| formula | system | method | remark | binding energy (positive if bound) relative to a free F atom (charge 0 before and after) [eV] | binding energy (positive if bound) relative to a free F atom (Fermi level at the VBM of Al0.25Ga0.75N) [eV] |
|---|---|---|---|---|---|
| interfacial N dangling bond backed by three Ga, with F added, in Si3N4 on the polar faces of Al0.25Ga0.75N | 1.0 Å into the Al0.25Ga0.75N from interface 2, the N face, (000-1), of Al0.25Ga0.75N against Si3N4 | hybrid DFT (HSE06) | one site in one model; the site was built around H, so may be tight; a lower structure may be missing; a nearby site is lower; a lower state of another sort isn't counted; not checked against measurements | 2.02 | 2.02 |